{"formula": "Ba3MnSb2O6", "sg": "P-3m1, #164", "xc": "DFT-PBEsol", "cell parameter a [Å]": 5.785, "length of lattice vector c [Å]": 6.915, "crystal density [g/cc]": 6.682, "mean nearest-neighbour (NN) spacing [Å]": 2.239, "shortest interatomic distance [Å]": 2.059}
{"formula": "BaPbZr2O6", "sg": "Cm, #8", "case": "substitutional H impurity at the O site (H_O) (site 4 of 4), substitution level 1/18", "xc": "DFT-r2SCAN", "cell parameter a [Å]": 5.926, "unit-cell parameter b [Å]": 5.901, "length of lattice vector c [Å]": 8.387, "mean distance between the dopant and its 2 nearest neighbours [Å]": 2.261, "ΔV/V (per-atom volumes) [%]": -0.812}
{"formula": "Tl2Pd3Se4", "sg": "Fmmm", "case": "In substituting for Tl, 1 in 8", "xc": "DFT-r2SCAN", "cell parameter a [Å]": 6.248, "unit-cell parameter b [Å]": 11.37, "length of lattice vector c [Å]": 12.45, "mean distance between the dopant and its 15 nearest neighbours [Å]": 3.614, "ΔV/V (per-atom volumes) [%]": -0.466}
{"formula": "hcp Rb", "sg": "P63/mmc", "xc": "DFT-r2SCAN", "cell parameter a [Å]": 5.085, "length of lattice vector c [Å]": 8.504}
{"formula": "ScCoFeGe2", "sg": "I-4m2, #119", "xc": "DFT-r2SCAN", "cell parameter a [Å]": 3.885, "length of lattice vector c [Å]": 9.714}
{"formula": "ZrTiSe2Te2", "case": "substitutional P impurity at the Te site (P_Te) (site 4 of 4) in a sheet, substitution level 1/12", "xc": "DFT-r2SCAN", "cell parameter a [Å]": 3.762, "unit-cell parameter b [Å]": 13.13, "thickness excluding van der Waals radii [Å]": 3.730, "mean distance between the dopant and its 3 nearest neighbours [Å]": 2.449, "relative variation of the area per atom [%]": -0.806}
{"formula": "HfSnS2Te2", "sg": "Imma, #74", "case": "substitutional Bi impurity at the Te site (Bi_Te), substitution level 1/8", "xc": "DFT-PBEsol", "cell parameter a [Å]": 8.062, "unit-cell parameter b [Å]": 7.671, "length of lattice vector c [Å]": 11.65, "mean distance between the dopant and its 3 nearest neighbours [Å]": 2.785, "ΔV/V (per-atom volumes) [%]": 11.90}
{"formula": "Ca2MgRh3", "sg": "P63/mmc, #194", "xc": "DFT-r2SCAN", "cell parameter a [Å]": 5.525, "length of lattice vector c [Å]": 8.399, "crystal density [g/cc]": 6.181, "mean nearest-neighbour (NN) spacing [Å]": 2.793, "shortest interatomic distance [Å]": 2.661}
{"formula": "InGa4N5", "sg": "Imm2, #44", "case": "substitutional As impurity at the N site (As_N) (next to 2 Ga and 2 In), substitution level 1/15", "xc": "DFT-r2SCAN", "cell parameter a [Å]": 3.280, "unit-cell parameter b [Å]": 16.72, "length of lattice vector c [Å]": 4.628, "mean distance between the dopant and its 4 nearest neighbours [Å]": 2.367, "ΔV/V (per-atom volumes) [%]": 4.680}
{"formula": "Al2B6N5P3", "sg": "P3m1", "case": "S substituting for P (site 1 of 3), 8.33% S", "xc": "DFT-r2SCAN", "cell parameter a [Å]": 2.949, "length of lattice vector c [Å]": 19.73, "mean distance between the dopant and its 4 nearest neighbours [Å]": 1.932, "ΔV/V (per-atom volumes) [%]": -0.223}
{"formula": "Ba3SrNb2O9", "sg": "P-3m1, #164", "case": "substitutional Re impurity at the Nb site (Re_Nb), dopant: Re, 25%", "xc": "DFT-r2SCAN", "cell parameter a [Å]": 5.948, "length of lattice vector c [Å]": 7.567, "mean distance between the dopant and its 3 nearest neighbours [Å]": 1.893, "ΔV/V (per-atom volumes) [%]": -1.371}
{"formula": "WGe2", "sg": "I4/mmm", "case": "Sb substituting for Ge, 1 in 18", "xc": "DFT-r2SCAN", "cell parameter a [Å]": 3.340, "length of lattice vector c [Å]": 8.255, "mean distance between the dopant and its 10 nearest neighbours [Å]": 2.783, "ΔV/V (per-atom volumes) [%]": 1.896}
{"formula": "TaIrAl2", "sg": "P4/mmm", "case": "Zn substituting for Al, 1 in 16", "xc": "DFT-r2SCAN", "cell parameter a [Å]": 2.921, "length of lattice vector c [Å]": 7.009, "mean distance between the dopant and its 13 nearest neighbours [Å]": 2.813, "ΔV/V (per-atom volumes) [%]": -0.093}
{"formula": "Ba2LaTaO6", "sg": "R-3", "case": "Cu substituting for Ta, 1 in 4", "xc": "DFT-r2SCAN", "cell parameter a [Å]": 6.093, "length of lattice vector c [Å]": 14.77, "mean distance between the dopant and its 6 nearest neighbours [Å]": 1.925, "ΔV/V (per-atom volumes) [%]": -2.289}
{"formula": "rock-salt MgSe", "sg": "Fm-3m", "case": "Cr substituting for Mg, 1 in 16", "xc": "DFT-r2SCAN", "cell parameter a [Å]": 5.459, "mean distance between the dopant and its 6 nearest neighbours [Å]": 2.706, "ΔV/V (per-atom volumes) [%]": -0.266}
{"formula": "stannite Cu2HgSiTe4", "sg": "I-42m, #121", "xc": "DFT-HSE06", "cell parameter a [Å]": 6.153, "length of lattice vector c [Å]": 11.92, "lab value": "a = 6.092, c = 11.831 Å (stannite, 300 K)"}
{"formula": "YRhPt", "sg": "C2/m, #12", "xc": "DFT-r2SCAN", "cell parameter a [Å]": 9.273, "unit-cell parameter b [Å]": 5.359, "length of lattice vector c [Å]": 5.341}
{"formula": "NbPtSi", "sg": "Pnma", "case": "Ir substituting for Pt, 1 in 8", "xc": "DFT-r2SCAN", "cell parameter a [Å]": 6.465, "unit-cell parameter b [Å]": 3.811, "length of lattice vector c [Å]": 7.368, "mean distance between the dopant and its 4 nearest neighbours [Å]": 2.415, "ΔV/V (per-atom volumes) [%]": -0.412}
{"formula": "Sc5N4", "sg": "R-3m, #166", "xc": "DFT-r2SCAN", "cell parameter a [Å]": 3.203, "length of lattice vector c [Å]": 39.29}
{"formula": "Au7In6Sn2", "sg": "R3, #146", "case": "substitutional Zn impurity at the In site (Zn_In) (11-fold site), substitution level 1/12", "xc": "DFT-r2SCAN", "cell parameter a [Å]": 7.855, "length of lattice vector c [Å]": 19.37, "mean distance between the dopant and its 11 nearest neighbours [Å]": 3.072, "ΔV/V (per-atom volumes) [%]": -2.177}
{"formula": "SnSi3", "sg": "Pm, #6", "case": "substitutional Sb impurity at the Sn site (Sb_Sn) (site 3 of 3), substitution level 1/6", "xc": "DFT-r2SCAN", "cell parameter a [Å]": 7.019, "unit-cell parameter b [Å]": 4.019, "length of lattice vector c [Å]": 9.884, "mean distance between the dopant and its 4 nearest neighbours [Å]": 2.667, "ΔV/V (per-atom volumes) [%]": -0.274}
{"formula": "CoPt3Ni2", "sg": "C2/m", "xc": "DFT-r2SCAN", "cell parameter a [Å]": 3.809, "unit-cell parameter b [Å]": 11.44, "length of lattice vector c [Å]": 7.268}
{"formula": "Sc3Pt2Sn3", "sg": "P31m", "xc": "DFT-r2SCAN", "cell parameter a [Å]": 7.442, "length of lattice vector c [Å]": 3.403}
{"formula": "IrPtNi2Al4", "sg": "Cm, #8", "case": "substitutional Cu impurity at the Ni site (Cu_Ni) (next to 8 Al, 4 Ir, 1 Ni and 1 Pt), substitution level 1/8", "xc": "DFT-r2SCAN", "cell parameter a [Å]": 5.801, "unit-cell parameter b [Å]": 5.797, "length of lattice vector c [Å]": 6.849, "mean distance between the dopant and its 14 nearest neighbours [Å]": 2.759, "ΔV/V (per-atom volumes) [%]": 0.469}
{"formula": "Zr5C4N", "sg": "C2/m", "xc": "DFT-r2SCAN", "cell parameter a [Å]": 5.750, "unit-cell parameter b [Å]": 3.319, "length of lattice vector c [Å]": 13.65}
{"formula": "Ba2IrO4", "sg": "I4/mmm, #139", "case": "substitutional Se impurity at the O site (Se_O) (next to 1 Ir), substitution level 1/20", "xc": "DFT-r2SCAN", "cell parameter a [Å]": 4.036, "length of lattice vector c [Å]": 13.72, "mean dopant–nearest-neighbour distance [Å]": 2.425, "ΔV/V (per-atom volumes) [%]": 4.061}
{"formula": "β-SnB4O7", "case": "substitutional Al impurity at the B site (Al_B) (site 1 of 2), substitution level 1/16", "xc": "DFT-r2SCAN", "cell parameter a [Å]": 11.04, "unit-cell parameter b [Å]": 4.511, "length of lattice vector c [Å]": 4.261, "mean distance between the dopant and its 4 nearest neighbours [Å]": 1.723, "ΔV/V (per-atom volumes) [%]": 3.148}
{"formula": "IrGe2", "sg": "Fm-3m", "case": "Si substituting for Ge, 1 in 16", "xc": "DFT-r2SCAN", "cell parameter a [Å]": 5.905, "mean distance between the dopant and its 4 nearest neighbours [Å]": 2.487, "ΔV/V (per-atom volumes) [%]": -0.661}
{"formula": "MgCN2", "sg": "R-3m", "case": "Sn substituting for Mg, 1 in 8", "xc": "DFT-HSE06", "cell parameter a [Å]": 3.357, "length of lattice vector c [Å]": 14.21, "mean distance between the dopant and its 6 nearest neighbours [Å]": 2.443, "ΔV/V (per-atom volumes) [%]": 5.882}
{"formula": "Ca3Ir4Si4", "sg": "I-42m, #121", "case": "substitutional Co impurity at the Ir site (Co_Ir), substitution level 1/12", "xc": "DFT-r2SCAN", "cell parameter a [Å]": 7.395, "length of lattice vector c [Å]": 7.392, "mean distance between the dopant and its 4 nearest neighbours [Å]": 2.304, "ΔV/V (per-atom volumes) [%]": -1.122}
{"formula": "SrPdBi2O6", "sg": "R3, #146", "case": "substitutional Cu impurity at the Pd site (Cu_Pd), substitution level 1/4", "xc": "DFT-r2SCAN", "cell parameter a [Å]": 5.883, "mean distance between the dopant and its 6 nearest neighbours [Å]": 2.039}
{"formula": "wolframite NiWO4", "case": "substitutional P impurity at the Ni site (P_Ni), substitution level 1/4", "xc": "DFT-HSE06", "remark": "not the ground state", "cell parameter a [Å]": 4.676, "unit-cell parameter b [Å]": 5.660, "length of lattice vector c [Å]": 5.049, "mean distance between the dopant and its 6 nearest neighbours [Å]": 2.137, "ΔV/V (per-atom volumes) [%]": 3.861}